First-principles data

According to DFT-r2SCAN, substitutional Fe (FeGe) in Ge has a distance from the Fe atom to its nearest neighbour, Ge (charge 0) of 2.39 Å, a displacement of the Fe atom from the lattice site (charge 0) of 0.08 Å, a distance from the Fe atom to its nearest neighbour, Ge (charge -1) of 2.35 Å, a displacement of the Fe atom from the lattice site (charge -1) of 0.05 Å, a distance from the Fe atom to its nearest neighbour, Ge (charge -2) of 2.28 Å and a displacement of the Fe atom from the lattice site (charge -2) of 0.01 Å.